Benchmark for HgIn2Te4 (I-42m)

Band gap
- calculated, r2SCAN: 0.87 eV
- calculated, LDA: 0.35 eV
- calculated, QSGW, on the r2SCAN+rVV10 structure: 1.56 eV
- calculated, GW (G₀W₀@PBE): 0.94 eV
- calculated, PBEsol: 0.40 eV
- calculated, BLYP: 0.29 eV
- calculated, QSGW with the vertex, on the r2SCAN+rVV10 structure: 1.43 eV
- calculated, PBE0: 1.80 eV
- calculated, PBE: 0.40 eV
- calculated, PBE0, on the r2SCAN+rVV10 structure: 1.78 eV
- calculated, rVV10: 0.17 eV
- calculated, HSE06, on the r2SCAN+rVV10 structure: 1.16 eV
- calculated, r2SCAN0: 2.08 eV
- calculated, G₀W₀@r2SCAN, plus r2SCAN's shift by spin-orbit coupling, on the r2SCAN+rVV10 structure: 1.09 eV
- expt.: 0.9 eV (defect stannite, single crystal, 300 K, direct, E perpendicular to c, electroreflectance)

C11
- calculated, LDA: 46.8 GPa
- calculated, PBE0: 39.1 GPa
- calculated, HSE06: 38 GPa
- calculated, BLYP: 27.3 GPa
- calculated, revPBE: 28.4 GPa
- calculated, optB86b-vdW: 40.2 GPa
- calculated, revPBE+D3: 44.4 GPa
- calculated, vdW-DF3-opt2: 40.3 GPa
- calculated, r2SCAN: 39.42 GPa
- calculated, HSEsol: 43.7 GPa
- calculated, WC: 45.05 GPa
- calculated, rev-vdW-DF2: 39.4 GPa
- calculated, PBEsol: 41.2 GPa
- calculated, r2SCANh: 41 GPa
- expt.: 43.1 GPa (defect stannite, single crystal, ultrasonic pulse superposition)

C44
- calculated, r2SCAN+rVV10: 19.4 GPa
- calculated, HSE06: 17.4 GPa
- calculated, HSEsol: 19.7 GPa
- calculated, vdW-DF3-opt2: 17.9 GPa
- calculated, PBE: 14.8 GPa
- calculated, LDA: 20.6 GPa
- calculated, PBEsol: 18.3 GPa
- calculated, MS2: 17.7 GPa
- calculated, BEEF-vdW: 14.6 GPa
- calculated, vdW-DF-cx: 19 GPa
- calculated, r2SCAN: 17.66 GPa
- calculated, PBE0: 17.8 GPa
- calculated, r2SCAN0: 19.4 GPa
- calculated, BLYP: 12.1 GPa
- expt.: 21.4 GPa (defect stannite, single crystal, 77 K, ultrasonic)